First-principles data

stannite Cu2HgSnSe4 (I-42m), interstitial Mg | the study of a defect (r2SCAN, against HSE06's band edges) | defect formation energy for a midgap Fermi level, minimized over the allowed atomic chemical potentials 1.28 eV | energy to form the interstitial from its elemental reservoir at a mid-gap Fermi level -1.14 eV
V₂O₃(SeO₄)₂ (P2₁/c) | DFT-r2SCAN | incompressibility 40 GPa
Cr2Ni (P42/mnm) | DFT-r2SCAN | magnetic moment 0.00 μB per atom
Cu₂MgSnS₄ (I4̄2m) | r2SCAN+rVV10 | magnetic moment 0.00 μB per atom
YScO₃ (Pnma) | NEVPT2 | vertical excitation energy to the ⁴T2 state of Cr(III) 2.104 eV | Cr³⁺ ⁴T1(F) band energy 3.13 eV
Ni2HfSb (P63/mmc), (10-10) surface, no spin | r2SCAN+rVV10 | E_surf 2.04 J/m²
P4S6 (P21/c) | r2SCAN+rVV10 | modulus of rigidity 8 GPa | elastic modulus 20 GPa
Li₂ZnSiTe₄ (I4̄2m) | r2SCAN+rVV10 (remark: with most of the surface rearranged) | area fraction of {001} facets in the Wulff shape 5.7 %